Computed values

We ran DFT-r2SCAN on Ga-site Fe at the As core of the vacancy-type Frank partial dislocation in gallium monoarsenide (GaAs) (F-43m) ((111) stacking fault bounded by a 1/3⟨111⟩ partial running along ⟨110⟩, minimum-energy core found, linear defect density 1 per 16.0 Å) (remark: this method missed its lab check in Si) and found that its segregation energy to the dislocation for charge state 0, sign chosen so that positive means attraction is 0.59 eV.

When In substituting for Si at the C core of a 90° Shockley partial in carborundum (SiC) (F-43m) (Burgers vector 1/6⟨112⟩, line along ⟨110⟩, glide plane (111), core structure: glide set, with the double-period reconstruction, one defect per 12.3 Å of line) is calculated with HSE06 on r²SCAN geometries (remark: the same calculation in r2SCAN missed its lab check in Si), the segregation energy to the dislocation for charge state -1, sign chosen so that positive means attraction is 1.17 eV and the segregation energy to the dislocation for charge state 0, sign chosen so that positive means attraction is 1.45 eV.